cubic In2O3, Fe_In defect, charge +1, spin 2, on the In site with 6 O at a mean 2.19 Å, about C2 symmetry, nucleus: In with 6 O at 2.12 to 2.39 Å, 3.85 Å from the atom with the most spin, mean of 2 alike
functional: HSE06
remark: the isotropic part lacks core polarization
principal ¹¹⁵In hyperfine coupling constant of smallest magnitude: 5.96 MHz
principal ¹¹⁵In hyperfine coupling constant of intermediate magnitude: 6.18 MHz
largest-magnitude principal component of the indium-115 hyperfine interaction: 8.06 MHz

InGaZnO4 [P2/m, #10], Al_Zn-V_In, Ga and Zn ordered in rows, charge -1, spin 1/2, on the In site with 6 O at a mean 2.19 Å, about Cs symmetry, nucleus: In with 6 O at 2.11 to 2.29 Å, 3.97 Å from the atom with the most spin, mean of 2 alike
functional: HSE06
remark: the isotropic part lacks core polarization
principal ¹¹⁵In hyperfine coupling constant of smallest magnitude: -2.41 MHz
principal ¹¹⁵In hyperfine coupling constant of intermediate magnitude: -3.12 MHz
largest-magnitude principal component of the indium-115 hyperfine interaction: -3.19 MHz